Task: estimate the r²SCAN+U+rVV10 result for Cs<sub>3</sub>TlMn<sub>2</sub>Br<sub>8</sub> (P-3m1).
Answer: Mn spin moment magnitude (with SOC) 4.37 Bohr magnetons

Task: estimate the r²SCAN result for WCr2Pt8 (Immm).
Answer: Cr spin moment magnitude (with SOC) 3.01 Bohr magnetons

Q: What does r²SCAN give for RbNpNbO<sub>6</sub> (Imma)?
A: The Np spin moment magnitude (with SOC) is 0.94 Bohr magnetons.

Task: estimate the r²SCAN result for CoNiPt6 (P4/mmm).
Answer: Co spin moment magnitude (with SOC) 2.25 Bohr magnetons, Ni spin moment magnitude (with SOC) 0.81 Bohr magnetons, Pt spin moment magnitude (with SOC) 0.23 Bohr magnetons and net spin magnetisation including spin-orbit coupling 4.21 μB per formula unit